- low-density amorphous InGaZnO₄ (mass density 5.24 g/cm³) containing an H_i defect, realization no. 2 of the 168-atom cell, electron chemical potential at the CBM, atomic reference ½H₂: HISS (remark: a learned potential made the glass; not checked against measurements) formation energy at the most stable site in charge state +1 -0.40 eV, formation energy at the most stable site in charge state -1 (hydride only at charge -1) 0.34 eV, energy of formation at the most favourable site as a hydroxyl group with two neighbouring trapped electrons (charge -1) -0.13 eV
- RuAl in Pm-3m, pure shear stress on the (001) plane in the [100] direction: DFT-r2SCAN normal strain εn across the shear plane at γ = 1.4% 0.0 %, normal strain εn across the shear plane at γ = 3.5% 0.1 %, normal strain εn across the shear plane at γ = 7% 0.3 %, normal strain εn across the shear plane at γ = 10.5% 0.7 %, normal strain εn across the shear plane at γ = 14% 1.3 %
- the gas-phase ligand exchange Al(CH3)2Cl + SiH2Cl2 → Al(CH3)Cl2 + SiH2ClCH3: r²SCAN-D4//ωB97X-D3(BJ) (remark: not checked against measurements) activation enthalpy at 298 K relative to the separated reactants on the singlet surface 63.3 kJ mol⁻¹
- fluorine interstitial defect in amorphous In-Ga-Zn oxide of metal composition In:Ga:Zn = 2:1:1, fluoride site in the -1 state, F bound to 2 In (2.14, 2.19 Å), EF at the CB edge, ref. ½F₂: DFT-r2SCAN (remark: a learned potential made the glass; not checked against measurements; one site in one model) E_form, charge state -1 -3.63 eV
- aqueous Si(OSiH3)3-F, before any attack on the bond shown by the dash: B3LYP-D4/C-PCM Si–F distance to the leaving group 1.605 Å
- aqueous [Pd(NH3)(H2O)3]²⁺, square planar, singlet: ωB97M-V/SMD//B3LYP-D4 with no outer waters E(HOMO) -10.784 eV, LUMO level (possibly a diffuse orbital) -0.739 eV, implicit-solvent free energy of solvation -942.7 kJ mol⁻¹, dipole moment about the center of mass 2.95 D
- t-HfO₂, indium dopant on a hafnium site: r²SCAN with HSE06 band edges (remark: a further charge may be stable; this method missed its lab check) highest stable charge state -1 e, q_min (lowest stable charge state) -3 e
- oxygen vacancy (V_O) close to the interface between amorphous SiO₂ and amorphous InGaZnO₄, 3.0 Å from interface 2 in a-SiO₂, coordinated by 2 Si: HISS (remark: one site in one model; one charge is only metastable; not converged with the cell's size; the same calculation in HSE06 missed its lab check) thermodynamic transition level ε(+2/+1) relative to the valence band maximum of amorphous InGaZnO₄ 6.59 eV, thermodynamic transition level ε(+2/0) relative to the valence band maximum of amorphous InGaZnO₄ 4.87 eV